Computed values

## InHf$_{4}$C$_{2}$As in P-6m2
MACE-MPA-0 (machine-learned potential) results
shear modulus (VRH average): 85.12 GPa
Hill Young's modulus E$_{H}$: 213.9 GPa
elastic tensor component C$_{11}$: 249.8 GPa
elastic tensor component C$_{12}$: 93.32 GPa
elastic tensor component C$_{13}$: 95.21 GPa
elastic tensor component C$_{33}$: 249.5 GPa

## WO$_{3}$ in Pbcn, +1.2% uniaxial strain along [001]
r²SCAN results
remark: doubtful
CBM effective mass: 0.43 m_e
measured: unstrained WO3 (P21/c): electron mass 0.9 m_e (298 K, approximate value)

## CdRhCl6 in R-3
vdW-DF-C09 results
electronic density of states near the Fermi level (within about 0.2 eV): 0.651 states/eV per atom

## TiCu$_{2}$BaS$_{4}$ in I222
HSE06 results
CBM effective mass: 1.05 m_e